r2SCAN+rVV10 gives the reaction B-O + H2S → B-SH + H-O of one molecule with one B-O bond in borophosphosilicate glass (Si₂₈B₆P₄O₇₅, B:P:Si = 3:2:14) (one 1.37 Å B–O bond chosen for a low transition state, attacked B bonded to 3 O, leaving O bonded to 1 B and 1 Si at 127° to the bond, with the molecule alongside before reaction) (remark: the glass is a bond-switching model) a distance from the attacked B to the leaving O of 1.38 Å, a distance from the attacked B to the molecule's S of 2.96 Å, a distance from the molecule's S to the transferred H of 1.34 Å and a distance from the leaving O to the transferred H of 2.98 Å.